HSE06 gives a carbon divacancy (VC–VC) in 4H-SiC (4H polytype, charge -1, spin 1/2, on the quasi-cubic site of C and the quasi-cubic site of C, about C1 symmetry, nucleus: C with 4 Si at 1.88 to 1.90 Å, 1.88 Å from the atom with the most spin) a ¹³C Fermi contact term a of 18.0 MHz, a ¹³C anisotropic hyperfine parameter b (A∥ = a + 2b) of 3.51 MHz, an atomic spin population (Voronoi partitioning) of 0.039 electrons, a N_s↑ − N_s↓ in the atom's PAW sphere of 0.003 electrons and a spin-up minus spin-down p occupation in the atom's PAW sphere of 0.015 electrons.